Computed values

ordered Mg0.75Zn0.25O (Pm-3m), neutral zinc monovacancy, periodic cell with 32 atoms by PBEsol (remark: doubtful: the moment doesn't fit the electron count, so bands are partly filled on this k-mesh) -> calculated largest Eg near the Fermi energy 3.115 eV, calculated energy of the lowest unoccupied state relative to the highest occupied state 0.000 eV
In2ScAlN4 (Cm) by r²SCAN (remark: doubtful: it includes the strain energy of another functional's geometry) -> formation energy from the elements -0.85 eV atom⁻¹
GaAlAsSb(11-20) surface (R3m), 6.2 Å thick film by PBE -> work function Φ 4.91 eV
Bi4P4TeS5 (P2/m) by PBEsol -> D_calc 6.181 g/cm^3, average distance from each atom to its closest neighbor 2.501 angstrom, lattice parameter a 7.702 angstrom, lattice parameter b 3.237 angstrom, lattice parameter c 13.48 angstrom, conventional-cell β 94.24 degrees
RuRhAl2 (P4/mmm) by SevenNet-0 (machine-learned potential) -> B0 202 GPa
CdTe, (110) film, ≈9-Å-thick layer by PBEsol -> calculated bandgap energy 1.44 eV
Bi5Sb3 (R3m), Sn substituting for Bi (next to 3 Sb), 5% Sn by r²SCAN -> lattice parameter a 8.900 angstrom, lattice parameter c 12.20 angstrom, doped-site bond distance d_avg, averaged over the 3 nearest neighbours 2.965 angstrom, relative change in volume per atom -0.277 %
Si3C5 (P3m1) by PBE -> cell volume per atom 9.5 Å^3/atom